| compound | symmetry | method | ⟨dNN⟩ (Ag site, 6-fold coordination) [angstrom] |
|---|---|---|---|
| Ag2NaInBr4 | P2/m, #10 | HSE06 | 2.951 |
| Ag2AcLaSe4 | P2/m, #10 | r2SCAN | 2.972 |
| Na2Ag3Br5 | C2/m, #12 | r2SCAN | 2.905 |